| Formula | Space group | System | Theory | Result |
|---|---|---|---|---|
| Fe2Ge | - | (110) film, about 11 Å thick | PBEsol | density of states within about 0.2 eV of the Fermi level 0.732 states/eV per atom; spin polarisation near the Fermi level -33.34 %; largest spin moment on one atom 2.382 μB |
| BaAg3Sn | I4mm | (100) surface, 5.0 Å film | PBEsol | density of states within about 0.2 eV of the Fermi level 0.598 states/eV per atom |